Calculated properties

Ba3Bi2F12 [P1]; r²SCAN; avg. Bader charge (Ba) 1.72 e; avg. Bader charge (Bi) 2.26 e; avg. Bader charge (F) -0.81 e
BaLa2Ni [R3m]; r²SCAN; avg. Bader charge (Ba) 0.28 e; avg. Bader charge (La) 0.71 e; avg. Bader charge (Ni) -1.69 e
Sr5Ga2F16 [Ccce]; r²SCAN; avg. Bader charge (Sr) 1.74 e; avg. Bader charge (Ga) 2.20 e; avg. Bader charge (F) -0.82 e
NbRuB [No. 189]; r²SCAN; avg. Bader charge (Nb) 1.44 e; avg. Bader charge (Ru) -0.55 e; avg. Bader charge (B) -0.90 e
Rb2Tl2CdF6 [C2/m]; r²SCAN; avg. Bader charge (Rb) 0.89 e; avg. Bader charge (Tl) 0.83 e; avg. Bader charge (Cd) 1.46 e; avg. Bader charge (F) -0.82 e
Ca<sub>8</sub>Ag<sub>2</sub>Sn [No. 12]; r²SCAN; avg. Bader charge (Ca) 1.11 e; avg. Bader charge (Ag) -3.03 e; avg. Bader charge (Sn) -2.86 e
La<sub>2</sub>SiO<sub>4</sub>Se [No. 57]; r²SCAN; avg. Bader charge (La) 2.14 e; avg. Bader charge (Si) 3.30 e; avg. Bader charge (O) -1.58 e; avg. Bader charge (Se) -1.27 e
Rb<sub>4</sub>Fe<sub>2</sub>O<sub>5</sub> [No. 15]; r2SCAN+U; avg. Bader charge (Rb) 0.83 e; avg. Bader charge (Fe) 1.68 e; avg. Bader charge (O) -1.34 e
Ti<sub>6</sub>NbZn<sub>5</sub> [No. 65]; r²SCAN; avg. Bader charge (Ti) 1.07 e; avg. Bader charge (Nb) -0.85 e; avg. Bader charge (Zn) -1.12 e
Ba2CdGe2O7 [P-421m]; r²SCAN; avg. Bader charge (Ba) 1.66 e; avg. Bader charge (Cd) 1.28 e; avg. Bader charge (Ge) 2.39 e; avg. Bader charge (O) -1.34 e
Pr<sub>3</sub>NiGa<sub>10</sub> [No. 47]; r²SCAN; avg. Bader charge (Pr) 1.44 e; avg. Bader charge (Ni) -0.57 e; avg. Bader charge (Ga) -0.38 e
BaCd11 [I41/amd]; r²SCAN; avg. Bader charge (Ba) 1.23 e; avg. Bader charge (Cd) -0.11 e
Ca<sub>2</sub>RuZn<sub>6</sub> [No. 164]; r²SCAN; avg. Bader charge (Ca) 1.36 e; avg. Bader charge (Ru) -1.03 e; avg. Bader charge (Zn) -0.28 e
CoNb<sub>4</sub>S<sub>8</sub> [No. 194]; r²SCAN; avg. Bader charge (Co) 0.88 e; avg. Bader charge (Nb) 1.63 e; avg. Bader charge (S) -0.92 e
NiGaGe [F-43m]; r²SCAN; avg. Bader charge (Ni) -0.50 e; avg. Bader charge (Ga) 0.49 e; avg. Bader charge (Ge) 0.01 e
Tl<sub>4</sub>VCl<sub>7</sub> [No. 12]; r2SCAN+U+rVV10; avg. Bader charge (Tl) 0.74 e; avg. Bader charge (V) 1.78 e; avg. Bader charge (Cl) -0.68 e
RbFeTe<sub>2</sub> [No. 15]; r2SCAN+rVV10; avg. Bader charge (Rb) 0.80 e; avg. Bader charge (Fe) 0.70 e; avg. Bader charge (Te) -0.75 e
MgRuZn [No. 74]; r²SCAN; avg. Bader charge (Mg) 1.58 e; avg. Bader charge (Ru) -1.34 e; avg. Bader charge (Zn) -0.24 e
La2MnFeO6 [P-1]; r2SCAN+U; avg. Bader charge (La) 2.15 e; avg. Bader charge (Mn) 1.96 e; avg. Bader charge (Fe) 1.51 e; avg. Bader charge (O) -1.29 e
C<sub>12</sub>H<sub>8</sub>Ag<sub>2</sub>N<sub>4</sub> [No. 15]; r2SCAN+rVV10; avg. Bader charge (Ag) 0.53 e; avg. Bader charge (C) 0.30 e; avg. Bader charge (N) -1.29 e; avg. Bader charge (H) 0.06 e
La<sub>12</sub>Co<sub>6</sub>Cu [No. 204]; r²SCAN; avg. Bader charge (La) 0.82 e; avg. Bader charge (Co) -1.30 e; avg. Bader charge (Cu) -1.44 e
SrIrTeO<sub>6</sub> [No. 163]; r²SCAN; avg. Bader charge (Sr) 1.72 e; avg. Bader charge (Ir) 1.82 e; avg. Bader charge (Te) 3.29 e; avg. Bader charge (O) -1.14 e
CsNbSBr<sub>4</sub> [No. 5]; r2SCAN+rVV10; avg. Bader charge (Cs) 0.86 e; avg. Bader charge (Nb) 2.04 e; avg. Bader charge (S) -0.68 e; avg. Bader charge (Br) -0.55 e
BaRhBiAs [No. 129]; r2SCAN+rVV10; avg. Bader charge (Ba) 1.27 e; avg. Bader charge (Rh) -0.31 e; avg. Bader charge (Bi) -0.52 e; avg. Bader charge (As) -0.45 e
Ba<sub>4</sub>Mn<sub>3</sub>O<sub>7</sub>(BO<sub>3</sub>) [No. 38]; r2SCAN+U; avg. Bader charge (Ba) 1.57 e; avg. Bader charge (Mn) 1.77 e; avg. Bader charge (B) 2.38 e; avg. Bader charge (O) -1.40 e
C8H16LiNO [P-1]; r2SCAN+rVV10; avg. Bader charge (Li) 0.88 e; avg. Bader charge (C) 0.15 e; avg. Bader charge (O) -1.16 e; avg. Bader charge (N) -1.12 e; avg. Bader charge (H) 0.01 e
SrPt<sub>4</sub>Ge<sub>12</sub> [No. 204]; r²SCAN; avg. Bader charge (Sr) 1.43 e; avg. Bader charge (Pt) -0.98 e; avg. Bader charge (Ge) 0.21 e
SmRh<sub>2</sub>Si<sub>2</sub> [No. 139]; r²SCAN; avg. Bader charge (Sm) 1.62 e; avg. Bader charge (Rh) -1.01 e; avg. Bader charge (Si) 0.20 e
TiNb<sub>2</sub>Pd<sub>8</sub> [No. 12]; r²SCAN; avg. Bader charge (Ti) 1.57 e; avg. Bader charge (Nb) 1.43 e; avg. Bader charge (Pd) -0.55 e
AuFe2MnN [P4/mmm, #123]; r²SCAN; avg. Bader charge (Mn) 1.05 e; avg. Bader charge (Fe) 0.81 e; avg. Bader charge (Au) -1.09 e; avg. Bader charge (N) -1.58 e
C14 CeOs<sub>2</sub>; r²SCAN; avg. Bader charge (Ce) 1.40 e; avg. Bader charge (Os) -0.70 e
Sc<sub>2</sub>HfNi<sub>4</sub>Si<sub>4</sub> [No. 71]; r²SCAN; avg. Bader charge (Sc) 1.57 e; avg. Bader charge (Hf) 1.61 e; avg. Bader charge (Ni) -0.59 e; avg. Bader charge (Si) -0.60 e